Simulation summary

r2SCAN+rVV10, from the optical spectrum run on Li1 Sn1 Sr3 (Cmcm) finished: plasma frequency ωp of the free electrons = 2.03 eV
r2SCAN, from the optical spectrum run on C4 Ca3 Rh1 (C2/m) finished: plasma frequency ωp of the free electrons = 2.53 eV
r2SCAN, from the optical spectrum run on O1 Sn1 Ti3 (Pm-3m) finished: plasma frequency ωp of the free electrons = 4.02 eV
r2SCAN, from the optical spectrum run on MnPd4Au3 (I4/mmm) finished: plasma frequency ωp of the free electrons = 5.34 eV
r2SCAN, from the optical spectrum run on La3ZnCl3 (I4132) finished: plasma frequency ωp of the free electrons = 0.91 eV
r2SCAN, from the optical spectrum run on B20 FeGe (P213) finished: plasma frequency ωp of the free electrons = 1.53 eV
r2SCAN+rVV10, from the optical spectrum run on ThGeS (I4/mmm) finished: plasma frequency ωp of the free electrons = 4.51 eV
PBEsol, from the optical spectrum run on Co1 Ge1 Pb1 (F-43m), wavelength: 555, thickness: 200 finished: plasma frequency ωp of the free electrons = 5.27 eV
r2SCAN, from the optical spectrum run on Co2 Hf1 Pa1 (P2_1/m) finished: plasma frequency ωp of the free electrons = 3.58 eV
r2SCAN, from the optical spectrum run on D023 Pd3In finished: plasma frequency ωp of the free electrons = 3.26 eV
r2SCAN+rVV10, from the optical spectrum run on Bi1 Ga1 Sn1 (I4mm) finished: plasma frequency ωp of the free electrons = 9.11 eV
r2SCAN, from the optical spectrum run on O1 Sc3 V1 (P4/mmm) finished: plasma frequency ωp of the free electrons = 1.39 eV